Computed values

Within SevenNet-l3i5+D3(BJ) (machine-learned potential), ZrSiC2 (P63mc) is found to have a ΔHf of 0.1 eV per atom.
Within PET-MAD-S 1.6 (machine-learned potential), ZrTiC (R3m, rhombohedral) is found to have a ΔHf of -0.7 eV per atom.
LaCoPtSi2 (I-4m2, tetragonal) was studied in PET-OMat-S (machine-learned potential), where its ΔHf equals -0.9 eV per atom.
Within SCAN, CsAsBr4 (Cmmm, orthorhombic) (remark: doubtful: it includes the strain energy of another functional's geometry) is found to have a ΔHf of -1.0 eV per atom.
Within DFT-LDA, InGaAl2N4 (P3m1, trigonal) is found to have a ΔHf of -1.0 eV per atom.
Within DFT (PBE), MoRe3 (Pmm2, orthorhombic) is found to have a ΔHf of 0.1 eV per atom.
Nb3VO8 (Cmmm, orthorhombic) was studied in DFT (PBEsol), where its ΔHf equals -2.6 eV per atom.
LiAgGeO3 (Pmm2, orthorhombic) was studied in vdW-DF (remark: doubtful: it includes the strain energy of another functional's geometry), where its ΔHf equals -1.3 eV per atom.